Calculated properties

Ca<sub>7</sub>Si<sub>3</sub>O in Cmcm, No. 63 was studied in DFT-HSE06, where its calculated band gap equals 0.22 eV.

PtSe in P4<sub>2</sub>/m, No. 84 (temperature: 300) was studied in Boltzmann equation in PET-MAD, on a structure that the potential relaxed and DFT didn't, where its orientationally averaged κ<sub>ph</sub> at room temperature from the BTE with MLIP force constants equals 20.73 W m-1 K-1, its highest principal lattice thermal conductivity at room temperature from the Peierls–Boltzmann equation with a machine-learned force field equals 21.95 W m-1 K-1, its κ<sub>L</sub> along the lowest-κ direction at room temperature (MLIP, BTE) equals 18.27 W m-1 K-1, its lattice thermal conductivity anisotropy ratio κ<sub>max</sub>/κ<sub>min</sub> at room temperature (BTE, machine-learned potential) equals 1.20, its mean phonon thermal conductivity κ<sub>ph</sub> at room temperature for isotopically pure material (Boltzmann transport, machine-learned force field) equals 21.12 W m-1 K-1 and its mean frequency-normalised phonon linewidth at room temperature from MLIP-based Boltzmann transport equals 0.31 %.

KTl3Cu4O4 in Cm (temperature: 300, bands: hse06, carriers: holes, doping: 19) was studied in derived from AMSET without the carriers' screening of phonons (r²SCAN's bands fitted to HSE06's, with spin-orbit coupling), and from the phonons' Boltzmann equation (r²SCAN+U), where its p-type zT_max at room temperature using the computed κ<sub>lat</sub> equals 0.12.

Within r²SCAN, harmonic, V<sub>3</sub>Ru<sub>5</sub>CuGe in Cm, No. 8 is found to have a one-dimensional root-mean-square displacement of germanium at 298 K from r2SCAN of 0.063 Å.